First-principles data

(10$\bar{1}$1)-oriented C14 YMg$_{2}$ surface, terminated by half a layer of Mg over 2 Mg
functional: DFT (r2SCAN)
tensile surface stress averaged over directions: 0.5 N/m

(100)-oriented monoclinic Zr$_{8}$CN$_{2}$ surface (space group C2/m), terminated by Zr over Zr$_{3}$N
functional: DFT (r2SCAN)
tensile surface stress averaged over directions: 1.7 N/m